Calculated properties

crystal, space group, functional, formation energy from the elements [eV atom⁻¹]
Sr2NiGa, "Amm2, #38", r2SCAN meta-GGA, -0.23
SnGeO4, "P2/c, #13", HSE06 hybrid DFT, -1.65